* TiZr2S2Se4 in P3m1, neutral zirconium-on-selenium antisite (Zr_{Se}) (site 2 of 4), 36 atoms/cell: r2SCAN+D3(BJ) (remark: doubtful: a label or description may not fit the structure that was computed) mean outward displacement of first-shell atoms from the defect site -0.025 Å, max. displacement of host atoms 0.136 Å
* RbKGeI4 in Cmcm: DD-r2SCANH calculated band gap E_g 1.66 eV
* Cr3Ta4 in P6/mmm: r2SCAN a-axis length 4.867 Å, lattice constant c 5.234 Å
* SnMgSi2O6 in R3, freestanding sheet, 2 layers thick: HSEsol calculated E_g^dir 3.773 eV